compound & case & theory & remark & Cl-C distance at the transition state (a bond that the reaction breaks) [Å] & lower bound on the transition state's imaginary frequency [cm-1] \\
\hline
pristine β-Si$_3$N$_4$(0001) & etch step CH3Cl(g) → CH3 (on 1 N) + Cl (on 1 Si) (CH3Cl breaking its C-Cl bond), A = 1.50 nm² per surface cell & r²SCAN+rVV10 & the surface is metastable, as it has a lower form & 2.31 & 408 \\
bare Mo(110) & etch step CH3Cl(g) → CH3 (on 3 Mo) + Cl (on 3 Mo) (CH3Cl breaking its C-Cl bond), 1.12 nm² cell & r²SCAN+rVV10 & its electronic state is in doubt & 2.22 & 424 \\
Pt (111) surface, no adsorbates & etch step CH3Cl(g) → CH3 (on 1 Pt) + Cl (on 3 Pt) (CH3Cl breaking its C-Cl bond), A = 1.07 nm² per surface cell & r²SCAN+rVV10 & its electronic state is in doubt & 2.36 & 564 \\
bare (111) face of CoSi$_2$ whose outermost trilayer is Si–Co–Si & etch step CCl4(g) → CCl3 (near the surface, with no covalent bond to it) + Cl (on 1 Co and 1 Si) (CCl4 breaking its C-Cl bond), A = 1.10 nm² per surface cell & r²SCAN+rVV10 & - & 1.92 & 113 \\